Simulation summary

r²SCAN-L predicts that ordered Cs1.5K0.5NaAs (No. 12) (remark: doubtful: the gap is so narrow that the bands may be inverted) has an electron band mass of 0.14 m_e.
r²SCAN+SOC gives Hf4Rh3Ru (No. 139) a DOS within ~0.2 eV of EF of 0.746 states/eV per atom.
HSE06 predicts that the AgNbRb2S4(010) surface (No. 70) (t_film = 10.1 Å) has an ionization potential of 5.46 eV.
r2SCAN predicts that a neutral Cu antisite on the Ag site in AgAuCuIn (No. 156) (supercell of 36 atoms) has a DOS within ~0.4 eV of EF of 0.270 states/eV per atom.
r2SCAN predicts that AsCoO4 (No. 74) (remark: doubtful) has a harmonic mean of the directional hole effective masses of 6.193 m_e.
r2SCAN predicts that a (100)-oriented film of NbPd8 (≈8-Å-thick layer, film plane {110} in the underlying cubic frame, outermost Pd exchanged for Ag) has a DOS within ~0.2 eV of EF of 0.437 states/eV per atom.
PBEsol gives a neutral Pt antisite on the Rh site in BPtRh2Sc (No. 123) (vs. pure elements, 30 atoms/cell) an energy of formation of 0.43 eV.
vdW-DF2 gives Mg substituting for Ti (6-fold site) in CoTi2 (No. 227) (1/16 substitution) a substitutional energy of 0.76 eV.
PET-MAD-S 1.6 (machine-learned potential) predicts that Mg6Zr3Sc5 (Amm2) has a shear modulus (VRH average) of 27.33 GPa, a VRH Young's modulus of 69.64 GPa, a maximum zone-centre vibrational frequency of the computational cell of 244.9 cm⁻¹, a Voigt-Reuss-Hill Poisson ratio ν_VRH of 0.274, a longitudinal wave velocity of the polycrystalline aggregate of 5.197 km s⁻¹ and an isotropic aggregate VS of 2.899 km s⁻¹.
PBEsol+DMFT gives a neutral Ca vacancy in Ca2FeO6Sb (No. 14) (supercell of 40 atoms) (remark: not the ground state) a largest lasting magnetic moment of any d shell in the paramagnetic regime of 4.665 Bohr magnetons and a maximum instantaneous local moment of a d shell of 4.697 Bohr magnetons.
SevenNet-l3i5 (machine-learned potential) gives a neutral Ba vacancy in BaPtTe (No. 194) (vs. pure elements, 24 atoms/cell) an energy of formation of 3.29 eV.
PBEsol predicts that ordered BeSn0.5Si0.5P2 (No. 82) has a calculated largest energy gap near the Fermi level of 0.760 eV and a calculated E_LUMO − E_HOMO of 0.760 eV.
HSE06 predicts that Mg substituting for Zn in Sr2ZnSi2O7 (P-421m) (1 in 4) has a length of lattice vector a of 8.018 angstrom, a cell parameter along the c axis of 5.180 angstrom, an average bond length at the dopant site (4 nearest neighbors) of 1.943 angstrom and a relative variation of the volume per atom of -0.014 %.
LAK gives CGeSn2 (No. 115) a cell volume per atom of 23.0 A^3/atom.
rev-vdW-DF2 gives Pd4Sb4Sr3 (No. 47) a DOS within ~0.4 eV of EF of 0.358 states/eV per atom.
HSE06 gives PdSe2 (No. 205) a DOS within ~0.4 eV of EF of 0.431 states/eV per atom.
PBEsol predicts that a neutral N vacancy (site 3 of 3) in HfTi7N4 (Imm2) (36-atom cell) has a DOS within ~0.4 eV of EF of 0.573 states/eV per atom.
HISS gives Ta3MoS6Se2 (Imm2) a DOS within ~0.4 eV of EF of 0.385 states/eV per atom.
HSE06 gives a (010)-oriented film of O4SrW (roughly 12 angstroms thick, using the ordered phase's crystallographic axes) an E_vac − E_CBM of 2.57 eV.
PET-MAD-S 1.6 (machine-learned potential) gives Si substituting for Ga in Sc2Pt2Ga (Immm) (1 in 6) a substitutional energy of 0.01 eV.
LDA gives the (110) surface of MnCoPtGa (F-43m) (4.2 Å film) a DOS within ~0.2 eV of EF of 0.754 states/eV per atom, a spin polarization near the Fermi level of -16.98 % and a highest spin magnetic moment among all atomic sites of 3.835 Bohr magnetons.
r2SCAN gives the CuNbTe2(010) surface (No. 11) (t_film = 7.5 Å) a surface energy per unit area of 0.55 J/m2.
PBEsol gives a neutral Ni vacancy (next to 8 Ni and 4 Sb) in CoNi6Sb (No. 123) (vs. pure elements, 32 atoms/cell) an energy of formation of 0.42 eV.
LDA gives a neutral Au vacancy (site 1 of 7) in Au14InPd (No. 38) (vs. pure elements, 32 atoms/cell) (remark: doubtful: it includes the strain energy of another functional's geometry) an energy of formation of 1.44 eV.
r2SCAN gives As substituting for Si in AlCo2Si (No. 225) (1/8 substitution) a substitutional energy of 1.67 eV.
r²SCAN+rVV10 predicts that the AlBNb4(101) surface (No. 124) (t_film = 3.9 Å) has a WF of 3.94 eV.
rVV10 predicts that a two-dimensional structure of GePdSe4 (No. 10) (2 ML) has a ⟨dNN⟩ of 2.560 angstrom, a distance between the outermost atomic planes of 8.921 angstrom and a mean layer spacing of 5.944 angstrom.
HISS predicts that Mg2S5SeZn4 (No. 8) has a calculated largest energy gap near the Fermi level of 3.825 eV and a calculated E_LUMO − E_HOMO of 3.825 eV.
N12 predicts that a neutral Cs vacancy in Cs2F6KMo (No. 225) (vs. pure elements, 30 atoms/cell) (remark: doubtful: it includes the strain energy of another functional's geometry) has an energy of formation of 1.82 eV.
v2-sregTM gives a neutral interstitial B atom in Al3AuCa3Ge2 (No. 157) (supercell of 27 atoms) a DOS within ~0.4 eV of EF of 0.265 states/eV per atom.
r²SCAN+rVV10 gives Ni substituting for Zn in CZn (No. 194) (doped with 6.25% nickel) a DOS within ~0.4 eV of EF of 0.169 states/eV per atom.
r²SCAN+D3(BJ) predicts that a two-dimensional structure of Se6SnVZr (No. 8) (1-layer-thick film) (remark: doubtful) has a spin polarization near the Fermi level of 62.47 %.